Simulation summary

[harmonic transition-state theory on optB88-vdW//rev-vdW-DF2] the reaction SiH2I2* → SiHI2* + H* on Si-terminated tetragonal MoSi2(112) precovered with 12.1 O per nm², 1.24 nm² cell (remark: the same calculation in rev-vdW-DF2 missed its lab check on clean surfaces' barriers; the layer has a lower arrangement that the search missed; the surface itself rearranges; may include a further rebuilding of the surface): log10 of the reaction probability per collision from the gas (300 °C, if the layer doesn't block it) = -6.0
[harmonic transition-state theory on r²SCAN+rVV10//rev-vdW-DF2] the reaction MoH2Cp2* → MoH2(cyclo[CCHCHCHCH])(Cp)* + H* on Mo(110) precovered with 1.1 (Cp) per nm², 1.75 nm² cell (remark: the same calculation in rev-vdW-DF2 missed its lab check on clean surfaces' barriers; may be too fast, as any rise to the separated fragments isn't counted): log10 of the reaction probability per collision from the gas (300 °C, if the layer doesn't block it) = 0.0
[harmonic transition-state theory on rev-vdW-DF2] reaction Ni(iPr-amd)2* → Ni(CH3CH(CH3)NC(CH2)NCH(CH3)CH3)(iPr-amd)* + H* on Ni/Si-terminated NiSi(111) precovered with 2.6 H per nm², 1.54 nm² cell, iPr-amd: N,N'-diisopropylacetamidinate (remark: this method missed its lab check on clean surfaces' barriers; the layer rearranges into a higher form than its reference, and a lower one may exist; may be too fast, as any rise to the separated fragments isn't counted): log10 of the reaction probability per collision from the gas (300 °C, if the layer doesn't block it) = 0.0
[harmonic transition-state theory on rev-vdW-DF2] the reaction RhCl(PF3)2* → Rh(PF3)2* + Cl* on Rh(111) precovered with 2.5 Cl per nm², 1.57 nm² cell (remark: this method missed its lab check on clean surfaces' barriers; may be too fast, as any rise to the separated fragments isn't counted): log10 of the reaction probability per collision from the gas (300 °C, if the layer doesn't block it) = 0.0
[harmonic transition-state theory on optB88-vdW//rev-vdW-DF2] reaction Ru(C6H6)(chd)* → Ru(cyclo[CCHCHCHCHCH])(chd)* + H* on Ru(0001) precovered with 1.3 chd per nm², 1.59 nm² cell, chd: 1,3-cyclohexadiene (remark: the same calculation in rev-vdW-DF2 missed its lab check on clean surfaces' barriers; the search may have missed a lower arrangement of the layer; any barrier to entering the layer is left out; may be too fast, as any rise to the separated fragments isn't counted): log10 of the reaction probability per collision from the gas (300 °C, if the layer doesn't block it) = 0.0
[harmonic transition-state theory on r²SCAN+rVV10//rev-vdW-DF2] dissociation of adsorbed CH3CH2OH into adsorbed CH3CH2O and H on F-precovered Ir(111) (11.6 F atoms per nm²), slab cell with a surface area of 1.03 nm² (remark: the same calculation in rev-vdW-DF2 missed its lab check on clean surfaces' barriers; any barrier to entering the layer is left out): log10 of the reaction probability per collision from the gas (300 °C, if the layer doesn't block it) = 0.0
[harmonic transition-state theory on optB88-vdW//rev-vdW-DF2] reaction Cu(dmap)2* → Cu(dmap)* + dmap* on Al-terminated θ-CuAl2(001) precovered with 15.9 Al per nm², 1.83 nm² cell, dmap: 1-dimethylamino-2-propoxide (remark: the same calculation in rev-vdW-DF2 missed its lab check on clean surfaces' barriers; the surface itself rearranges; may be too fast, as any rise to the separated fragments isn't counted): log10 of the reaction probability per collision from the gas (300 °C) = 0.0
[harmonic transition-state theory on r²SCAN+rVV10//rev-vdW-DF2] reaction Si3H8* → SiH3SiH2* + SiH3* on Si-terminated C54-TiSi2(111) precovered with 10.3 Cl per nm², slab cell with a surface area of 1.36 nm² (remark: the same calculation in rev-vdW-DF2 missed its lab check on clean surfaces' barriers; the layer has a lower arrangement that the search missed; the saddle has no imaginary mode on a rigid slab; the surface itself rearranges; counts from the reactant's rearranged layer; the top may be too high, as its layer is in a higher form than the reactant's; may include a further rebuilding of the surface): log10 of the reaction probability per collision from the gas (300 °C, if the layer doesn't block it) = -26.7
[harmonic transition-state theory on RPBE//rev-vdW-DF2] H loss from adsorbed H2O to give OH* and H* on the Al/Ni termination of NiAl(110) after preadsorption of 10.7 O atoms nm⁻², slab cell with a surface area of 0.94 nm² (remark: the barrier may be too high, as the path starts above the reactants' lowest state; the surface itself rearranges; any barrier to entering the layer is left out): log10 of the reaction probability per collision from the gas (300 °C, if the layer doesn't block it) = -6.1